Calculations on an O atom (bonded to 1 In and 3 Zn; 2.94 Å from the defect) (the lower in coupling of 2 such) at an O vacancy (charge 0; the missing O was bonded to 1 In and 4 Zn; nearest metals Zn at 1.7 Å, Zn at 1.7 Å, In at 2.3 Å, Zn at 2.3 Å and Zn at 2.4 Å) in amorphous In-Zn-O with In:Zn = 1:5 with r2SCAN (remark: such values missed their lab check; a learned potential made the glass; it may ionize in a larger cell) yield an electric quadrupole coupling constant C_Q of the O-17 nucleus of -2.86 MHz and a quadrupole asymmetry parameter η of 0.43.